DFT results

Crystal; Case; Functional; Remark; Tensile (+) or compressive (−) surface stress along the cell's 4.75 Å axis [N/m]; in-plane surface stress normal to the 4.75 Å lattice vector (positive = tensile) [N/m]; Absolute in-plane shear surface stress parallel to the 4.75 Å cell edge [N/m]
free-standing α-Al2O3(10-10) slab (corundum, R-3c) with 12 cation layers; Miller indices referred to a 4.8 × 4.8 × 13.0 Å cell, 6 HF adsorbed per 62 Å² surface cell on each side; r2SCAN+rVV10; not checked against measurements; -0.03; -2.61; 0.00